Within HSE, nickel at an interstitial site (Niᵢ) in monoclinic HfO₂ (P2₁/c) (charge +1, spin 1/2, about Ci symmetry, nucleus: Ni with 4 O at 1.98 to 1.99 Å and 2 Hf at 2.47 to 2.48 Å, part of the defect and with the most spin) (remark: not checked against measurements) is found to have a ⁶¹Ni quadrupole coupling constant of -16.6 MHz and a η_EFG of 0.65.